Computed values

Si–Si oxidation reaction between the HO₂⁻ anion and the Si(SiH₃)F₂–SiH₃ molecular cluster model of silicon in water, cluster-continuum, 1 added explicit waters, etchant at 1 M, stepwise oxidative path / DLPNO-CCSD(T)/CBS//B3LYP-D4 plus ωB97M-V/SMD solvation (remark: this method missed its lab check; the change with temperature is unreliable; with so few waters the barrier may be far off) / log10 of the Eyring rate per bond in s⁻¹ (80 °C, 1 mol/L of etchant): 7.9
adsorbate-free monoclinic ZrO₂(001) surface, ordered monolayer of the carboxylic acid C19H38O2 (R-COOH → RCOO* + H*, R = octadecyl, H* on a surface anion), 3.73 molecules/nm², 1 per cell / rev-vdW-DF2 (remark: this kind of calculation missed its lab check; such tilts were far too large; includes a rearrangement of the surface) / tilt of the tails from the surface normal: 49 degrees
amorphous In2O3, O atom (bonded to 3 In at 2.06 to 2.12 Å) (the lower in coupling of 2 such), defect-free, quenched sample 6 / LAK on r2SCAN geometries (remark: such values missed their lab check; a learned potential made the glass) / quadrupole coupling C_Q of ¹⁷O: 4.67 MHz
trinickel silicide (Ni₃Si) (#221), migration of the iodine interstitial, I kicks out a host Si in its rest configuration, highest-energy saddle point for 3D diffusion, 8×Ni and 2×Si around I, displaced host Ni / r²SCAN / Bader charge of I: -0.21 e / Bader volume of I: 17.2 Å³
Σ7 (321)[-111] symmetric tilt grain boundary in fcc Cu, elongated perpendicular to the interface at 0 K, in-plane lattice constrained, 50-site bicrystal, least width 4.4 Å, interfaces separated by 12 Å, 450 eV cutoff / r²SCAN / mean lateral stress (at the highest normal stress, tension positive): 9.8 GPa / shear stress on the boundary plane (at the highest normal stress): 0.2 GPa
initially bare 4H-SiC(11-20), after adsorbing 22.4 O per nm², reaction H2O(g) → O(surface) + H2(g), 1.07 nm² cell / rev-vdW-DF2//r2SCAN+rVV10 (remark: r2SCAN+rVV10 missed its lab check on metals; a lower structure may exist; a rebuilt layer, which a real surface needn't reach) / mean reaction energy (from zero up to this coverage): -1.08 eV
stibnite antimony(III) sulfide (#62), substitutional germanium impurity at the sulfur site (Ge_S), substitutional on Wyckoff letter c (multiplicity 4), antimony coordination number 3, mean neighbour distance 2.75 Å / DD-RSH-CAM / distance from the Ge atom to its nearest neighbour, Sb (charge -2): 2.70 Å / displacement of the Ge atom from the lattice site (charge -2): 0.26 Å
protonolysis reaction GeH₂(OCH₃)₂(g) + CH₃OH(g) → GeH(OCH₃)₃(g) + H₂(g) / PW6B95-D3(BJ)//ωB97X-D3(BJ) (remark: the same calculation in ωB97M-V missed its lab check on activation energies) / activation enthalpy at 298 K (from separated reactants, singlet path): 136.3 kJ/mol
TiF₄* dissociation to TiF₃* + F* on the (110) face of Al-terminated Al₃Ti carrying 5.7 C₂H₅ per nm², A = 1.4 nm² / RPBE//rev-vdW-DF2 (remark: the surface itself rearranges; the layer rearranges into a higher form than its reference, and a lower one may exist; an adsorbed state may be short-lived; the barrier may be too high, as the path starts above the reactants' lowest state; the saddle has no imaginary mode on a rigid slab; the reactant is unbound in this method, so this means little) / activation barrier from the adsorbed reactant: 0.80 eV
a-InGaZnO (In:Ga:Zn = 2:3:1), O atom (bonded to 1 In, 1 Ga and 1 Zn; to 1 In and 2 Ga without the defect; 3.79 Å from the defect) at an O vacancy (charge 0; the missing O was bonded to 2 Ga and 1 Zn; nearest metals Ga at 0.9 Å, Ga at 2.0 Å, Zn at 2.2 Å, Zn at 2.9 Å and Ga at 3.2 Å) / r²SCAN (remark: not checked against measurements; a learned potential made the glass; includes a lasting rearrangement of the glass; with the core hole its sign may differ) / initial-state O 1s binding-energy shift (relative to its element's mean in the defect-free film): -0.63 eV / initial-state O 1s binding-energy shift (relative to the same atom without the defect): -0.63 eV
one Ca atom on free-standing monolayer 1T-SnS2 with two S vacancies, one in each face and as close as they can be / HSE06+rVV10 on r2SCAN+rVV10 geometries (remark: the same calculation in r2SCAN+rVV10 missed its lab check) / binding energy (at its deepest site, against the free atom, positive if bound): 4.57 eV / energy relative to an adatom on the pristine sheet (at its deepest site): -0.78 eV
amorphous In-Ga-Zn oxide (In:Ga:Zn = 4:1:1), O atom (bonded to 3 In and 1 Ga; 3.26 Å from the defect) at an O vacancy (charge 0; the missing O was bonded to 2 In and 1 Ga; nearest metals In at 1.3 Å, In at 1.9 Å, Ga at 2.6 Å, Zn at 3.1 Å and In at 3.9 Å) / r²SCAN (remark: not checked against measurements; a learned potential made the glass; with the core hole its sign may differ) / initial-state O 1s binding-energy shift (relative to its element's mean in the defect-free film): 0.51 eV / initial-state O 1s binding-energy shift (relative to the same atom without the defect): -0.10 eV